First-principles data

PET-OMat-S (machine-learned potential) predicts that HfMoN2 (P-6m2) has a bulk modulus K of 299 GPa. GW (G0W0 from PBEsol) gives orthorhombic Ge3Si5 (Cmm2) a computed energy band gap of 0.74 eV. GGA-PBE predicts that orthorhombic TiSO5 (Pnma) (-0.8% isotropic strain within the (100) plane) has a computed smallest direct gap of 2.157 eV. GGA-PBEsol predicts that MoSi2-type Hf2Cu (-0.8% isotropic strain within the (001) plane) has a lowest q = 0 optical phonon frequency ν_opt (minus sign if imaginary) of 125.9 cm-1. AM05 predicts that vacancy-ordered double perovskite Rb2SnCl6 (ε = +3% along [110], all other strain components zero) has a strain energy per atom of 1.362 meV atom⁻¹ and a uniaxial tensile stress (negative in compression) of 0.439 GPa. SevenNet-0 (machine-learned potential) gives rhombohedral Sn3Si4C3Ge4 (R3m) (remark: doubtful: it includes the strain energy of another functional's geometry) an enthalpy of formation of 0.36 eV atom⁻¹. In experiments on SiC (F-43m), the formation enthalpy is -65.3 kJ/mol (β, cubic, 298 K). r²SCAN+D3(BJ) predicts that zincblende SiC has an enthalpy of formation of -0.38 eV atom⁻¹. LDA gives cubic CuNi4AlSe8 (F-43m) an atomic volume of 17.8 Å^3/atom.